First-principles data

[RPBE//rev-vdW-DF2] adsorbed atomic O on Si-terminated CoSi2(111) (remark: the same calculation in rev-vdW-DF2 missed its lab check): formation energy (against H2O(g) and H2(g)) = 0.19 eV
[r²SCAN] Ru_Ni substitutional defect at the (110) twin boundary of MnP-type NiSi, solute concentration per unit boundary area: 1.47 nm⁻² (remark: not checked against measurements): segregation energy from the same sort of site in bulk NiSi (negative if bound) (most stable site) = -0.13 eV
[a collision-limit estimate on PBE0-D3(BJ)] gas-phase reaction Cd(OMe)2 → Cd(OMe) + OMe (remark: not checked against measurements): log10 of an upper bound on the high-pressure rate constant in s⁻¹ (200 °C) = -9.0, log10 of an upper bound on the high-pressure rate constant in s⁻¹ (300 °C) = -4.2, log10 of an upper bound on the high-pressure rate constant in s⁻¹ (400 °C) = -0.8
[RPBE ΔSCF on r²SCAN+rVV10 geometries] Mo(110)-(2×1)-O (θ = 1/2, 3-fold hollow sites), O atom (bonded to C, and to 2 Mo of the surface) of intact adsorbed tBuCOOH, surface coverage 0.89 nm⁻² (remark: not checked against measurements): core-level O 1s binding-energy shift (relative to O bonded to C in gaseous tBuCOOH, after adding the adsorbate-free surface's work function) = -0.27 eV
[HSE06-D3(BJ)//r²SCAN+rVV10] (101) surface of α-cristobalite SiO2 with a single-silanol density of 4.9 nm⁻², etch step (*O)SiF3 + HBr(g) → *OH + SiBrF3(g) (HBr breaking the last Si-O back bond; once the site has reacted with 2 HF), 1.63 nm² supercell: computed gap of the thin slab with its surface states (before the step) = 7.73 eV, highest occupied level of the slab (before the step, relative to vacuum) = -9.20 eV, lowest unoccupied level of the slab (before the step, relative to vacuum) = -1.47 eV, computed gap of the thin slab with its surface states (after the step, with any gaseous product gone) = 7.70 eV, highest occupied level of the slab (after the step, with any gaseous product gone, relative to vacuum) = -9.09 eV, lowest unoccupied level of the slab (after the step, with any gaseous product gone, relative to vacuum) = -1.39 eV
[r²SCAN ΔSCF on r²SCAN+rVV10 geometries] bare alpha-Al2O3 (0001), surface Al atom (bonded to 3 O, and to N of the adsorbate; 0.3 Å above the adsorbate-free surface's top heavy atom) beside intact adsorbed HNMe2, surface coverage 0.73 nm⁻² (remark: its calibration, in a metal, may not carry over): core-level Al 2p3/2 binding energy (from the vacuum level of the adsorbate-free surface, calibrated to one measured line) = 78.19 eV
[r²SCAN] Si (elemental silicon), C_i–Al_Si center, lowest-energy configuration for each charge state: transition level above valence band (0/-1) = 0.56 eV, pressure coefficient of the transition level's height above the valence band (0/-1) = 2 meV/GPa, pressure coefficient of the transition level's depth below the conduction band (0/-1) = -19 meV/GPa
[rev-vdW-DF2] Ta in place of one Mo atom 4.6 Å below the Si-terminated hexagonal MoSi2(10-11) surface (remark: this method missed its lab check on pure metals): substitution energy (Ta taken from solid Ta, Mo returned to solid Mo) = 0.07 eV
[HISS] molecular N2 at an interstitial site in a-In-Zn-O (In:Zn atomic ratio 2:1), at a site beside a void where it rests at charge 0 as an N2 molecule, with N bonded to Zn at 2.14 Å, and N bonded to Zn at 2.24 Å, Fermi level at the conduction band minimum, against N2 gas (remark: a learned potential made the glass; not checked against measurements; without dispersion; one site in one model): formation energy (charge 0) = 1.65 eV
[r²SCAN ΔSCF] am-InGaZnO4, Ga atom (neighbours O at 1.79, 1.83 and 1.88 Å; H at 1.64 Å; nearest metal Ga at 2.94 Å; 1.64 Å from the defect) at an O vacancy holding one H (charge -1; as H on metal; the missing O was bonded to 1 In, 2 Ga and 1 Zn; nearest metals Zn at 1.8 Å, Ga at 2.2 Å, Ga at 2.4 Å, In at 2.5 Å and Ga at 2.9 Å) (remark: not checked against measurements; a learned potential made the glass; it may ionize in a larger cell; metals trap two of the electrons, and in HSE06 such forms are almost never as stable as charge +1; includes a lasting rearrangement of the glass; without the cell's charged background, about 0.2 eV higher per unit of positive charge): core-level Ga 2p binding-energy shift (relative to its element's mean in the defect-free film) = -0.01 eV
[scalar-relativistic r²SCAN] Cr + Ga system (two neutral atoms in free space), lowest-energy state found, μ > 0 for Ga(δ+) polarity: dipole moment (2 Å apart) = -1.55 D, dipole moment (2.2 Å apart) = -1.81 D, dipole moment (2.4 Å apart) = -1.12 D
[binary-encounter-Bethe (BEB) theory on Hartree-Fock orbitals with an ωB97M-V threshold] gaseous TeO2Br2, name: dibromodioxotellurium (remark: not checked against measurements): peak total electron-impact ionization cross section = 12.7 Å², electron energy at the peak of the ionization cross section = 77 eV